DFT results

In₈N₅P₃ (space group Pm), neutral V_{In} center (site 2 of 8), relative to the pure elements, supercell of 32 atoms
functional: PET-OMat-S (machine-learned potential)
remark: doubtful: a label or description may not fit the structure that was computed
E_form: 2.7 eV

Co-Cu compound CoCu₅ (space group Pm)
functional: PBEsol
magnetic moment: 0.2 μB per atom

magnesium zinc oxide (Mg₂Zn₅O₇) (space group Immm), Cu_{Zn} center (site 2 of 3), 10% Cu-doped
functional: r2SCAN
a-axis length: 3.021 angstrom
b-axis lattice constant: 4.220 angstrom
c-axis length: 21.10 angstrom
doped-site bond distance d_avg, averaged over the 6 nearest neighbours: 2.135 angstrom
relative variation of the volume per atom: 0.046 %

Al₄P₂AsSb (space group Amm2), neutral Al_{Sb} center, 32-atom supercell
functional: r2SCAN
remark: doubtful
net μ_spin per cell: 0.148 μB
largest on-site spin moment: 0.028 μB

(112̄0) CrWCN surface (space group P3m1), 8.4 Å thick layer
functional: HSE06
theoretical electronic band gap: 0.0 eV

lithium copper aluminum selenide (LiCuAl₂Se₄) (space group I4̄2m), Cd_{Al} center, 1/8 substitution
functional: HSE06
theoretical width of the largest electronic gap close to E_F: 2.419 eV
theoretical energy gap between occupied and unoccupied states: 0.000 eV

Mg₂ZnCdS₃Se (space group P4/mmm)
functional: AM05
E_f: -0.9 eV per atom

CsKSiF₂Br₂Cl₂ (space group F222)
functional: HSE06
volume per atom: 29 Å³ per atom

lanthanum titanium iridium phosphide (La₂TiIr₄P₃) (space group P4̄m2), neutral Ti_{Ir} center (site 3 of 3), relative to the pure elements, supercell of 30 atoms
functional: SG4
remark: doubtful: it includes the strain energy of another functional's geometry
E_form: 2.5 eV

zirconium zinc silicide (Zr₂ZnSi) (space group Amm2), (010) surface plane, 7.6 Å thick layer
functional: HSE06
DOS within ~0.2 eV of E_F: 0.505 states/eV per atom

platinum gallium silicide (PtGaSi), (101) slab, approximately 10 Å thick, indexed in the unit cell of the ordered structure
functional: r2SCAN
workfunction: 4.9 eV

ScB4 (space group P4/mbm), (100) surface, 3.5 Å film
functional: PBEsol
DOS within ~0.2 eV of E_F: 0.388 states/eV per atom

Sc-Cu-In compound ScCu₉In₂ (space group C2/m), neutral V_{In} center, relative to the pure elements, supercell of 36 atoms
functional: r2SCAN
remark: doubtful
E_form: 1.3 eV

WMo2Se3Te3 (space group Cm)
functional: HSE06+D3
volume per atom: 23 Å³ per atom

Ca₃HfTi₂Ir₃Ga₃ (space group Imm2)
functional: PBEsol
transverse elastic wave velocity in the polycrystal: 2.329 km s⁻¹
Debye temperature derived from elastic moduli: 304.4 K

Co4Ni2Cu (space group P3m1)
functional: HISS
DOS within ~0.4 eV of E_F: 0.289 states/eV per atom
spin polarization ratio near the Fermi energy: -31.24 %
largest on-site spin moment: 2.107 μB

zirconium nickel silicide (ZrNi₂Si₃) (space group C2/m), Zn_{Si} center (5-fold site), 1/24 substitution
functional: r2SCAN
remark: doubtful
substitution energy: 2.1 eV

In3AlO6 (space group R-3), Cd substituting for Al (site 1 of 2), 1 in 4
functional: PBEsol
net μ_spin per cell: 1 μB
largest on-site spin moment: 0.118 μB

hafnium zirconium platinum selenide (HfZr₂Pt₂Se₁₀) (space group C2/m)
functional: rev-vdW-DF2
volume per atom: 24 Å³ per atom

chalcopyrite CdSnAs2 (space group I-42d), Gd substituting for Cd, 1 in 8
functional: MVS
theoretical width of the largest electronic gap close to E_F: 1.158 eV
theoretical energy gap between occupied and unoccupied states: 0.000 eV
lab value: undoped CdSnAs2 (chalcopyrite, I-42d): band gap = 0.26 eV (0 K)

(110) ordered NbW₀.₅Mo₀.₅ surface (space group Fm3̄m), 9.0 Å thick layer
functional: BEEF-vdW
DOS within ~0.2 eV of E_F: 0.924 states/eV per atom

silver nickel oxide (Ag₂NiO₂) (space group R3̄m), N_{O} center, 25% N-doped
functional: r2SCAN
DOS within ~0.4 eV of E_F: 0.258 states/eV per atom
spin polarization ratio near the Fermi energy: 58.43 %
net μ_spin per cell: 0.709 μB
largest on-site spin moment: 0.747 μB

Ba2Bi2O2Te3 (space group C2/m), (010) surface, 6.5 Å film
functional: LDA
workfunction: 4.2 eV

Sc₃SiSe₂ (space group Immm)
functional: MS-PBEl
remark: doubtful: it includes the strain energy of another functional's geometry
E_f: -1.4 eV per atom

Hf-Ni-Zn compound HfNiZn₁₁ (space group P1̄), neutral Cᵢ center, 26-atom supercell
functional: PBEsol
DOS within ~0.4 eV of E_F: 0.280 states/eV per atom

lutetium lanthanum oxide (LuLaO₂) (space group R3̄m)
functional: SevenNet-l3i5 (machine-learned potential)
remark: without LO-TO splitting
ω_max(Γ): 498 cm-1

cesium scandium silver fluoride (Cs₂ScAgF₆) (space group Fm3̄m)
functional: r2SCAN
volume per atom: 18 Å³ per atom

chromium boride (Cr₂B) (space group I4/mcm), F_{B} center, 1/8 substitution
functional: PBEsol
DOS within ~0.4 eV of E_F: 0.992 states/eV per atom

Sr-Ca-Sn compound SrCaSn (space group F4̄3m)
functional: r2SCAN
remark: doubtful
directional harmonic mean hole mass ⟨1/m_h*⟩⁻¹: 0.579 m0

Ti-Sn compound Ti₂Sn (space group P6₃/mmc), (101̄0) surface plane, 4.1 Å thick layer
functional: r2SCAN
specific surface energy: 1.8 J/m2

ordered In₀.₇₅Ga₀.₂₅Sb (space group P4̄m2), Ge_{Ga} center, 1/4 substitution
functional: HSE06
theoretical energy gap between occupied and unoccupied states: 0.000 eV

Ti-Rh-Pd compound Ti₅Rh₄Pd (space group P4/mmm)
functional: r2SCAN
DOS within ~0.4 eV of E_F: 1.087 states/eV per atom